First-principles data

the gas-phase reaction CoCp(CO)2 + SiCl(OSiH3)3 → CoCl(CO)2 + Si(OSiH3)3(cyclo[CHCHCHCHCH]), second reactant: a molecular model of a chloride; surface modeled: silica
functional: transition-state theory with Eckart tunneling on ωB97M-V//ωB97X-D3(BJ)
remark: not checked against measurements; needs a change of spin, so may be far slower
log10 of the reaction probability per collision (100 °C, triplet path, high-pressure limit): -24.9
log10 of the reaction probability per collision (200 °C, triplet path, high-pressure limit): -21.1
log10 of the reaction probability per collision (300 °C, triplet path, high-pressure limit): -18.6
log10 of the reaction probability per collision (400 °C, triplet path, high-pressure limit): -16.8

bare Mo(110) surface, reaction MoO2Br2 → MoBr* + O* + O* + Br* (in which further bonds part too), 1.12 nm² supercell, gas pressure 10 Pa
functional: transition-state theory on optB88-vdW//r2SCAN+rVV10
remark: r2SCAN+rVV10 missed its lab check on sticking probabilities; an upper limit; no saddle was found
log10 of the reaction probability per collision (250 °C): 0.0

bare Ru(0001) surface, reaction C3H8ClSi* + H2 → SiMe3Cl + H* at a full inhibitor layer of chlorotrimethylsilane (bound by SiMe3Cl → SiC3H8Cl* + ½ H2; 1.9 per nm²), 1.57 nm² supercell, gas pressure 10 Pa
functional: transition-state theory on r2SCAN+rVV10
remark: this method missed its lab check on layers' densities and losses; a barrierless path may exist; a higher saddle may lie on the way; some of the layer's molecules broke further as it was packed; the reference surface relaxed to a lower form; the surface rearranged as it relaxed
log10 of the reaction probability per collision (250 °C): -5.6

formation of CuH(CH3O)Cl from CuCl and CH3OH by gas-phase oxidative addition
functional: transition-state theory with Eckart tunneling on ωB97M-V//ωB97X-D3(BJ)
remark: this method missed its lab check on rates; needs a change of spin, so may be far slower; may be far slower at low pressure; the pair may be trapped as a complex; a path in another spin may be far faster
log10 of the reaction probability per collision (100 °C, triplet path, high-pressure limit): -41.9
log10 of the reaction probability per collision (200 °C, triplet path, high-pressure limit): -33.8
log10 of the reaction probability per collision (300 °C, triplet path, high-pressure limit): -28.5
log10 of the reaction probability per collision (400 °C, triplet path, high-pressure limit): -24.7